When the band of the umbrella of CH3 bonded to C (2 modes per cell) at the reacting site after the step O-HfCl3* + iPrOH → O-HfCl2(OiPr)* + HCl (earlier: HfCl4 binds at O-H and loses Cl as HCl) on α-cristobalite SiO2(101) with 4.9 single silanols per nm² (1.6 nm² cell) is calculated with r²SCAN+rVV10 (remark: such values missed their lab check in r2SCAN+rVV10; the product may have lower forms), the intensity-weighted mean harmonic frequency is 1386 cm^-1.